LDA run on Pt3Cu5 (space group I-4m2) finished: density of states within about 0.2 eV of the Fermi level = 0.534 states/eV per atom